r2SCAN+U gives Ni2WO5 [P-1, No. 2] a heat of formation of -1.72 eV/atom. r2SCAN+U gives FeMoO4 [I4_1md, No. 109] a heat of formation of -1.83 eV/atom. Experimentally, FeMoO4 (phase not stated) has a formation enthalpy of -257.5 kcal/mol (298 K). r2SCAN gives HfFeSi3 [C2221] a heat of formation of -0.47 eV/atom. r2SCAN+U predicts that Mn5SiO12 [Cmmm, No. 65] has a heat of formation of -2.02 eV/atom.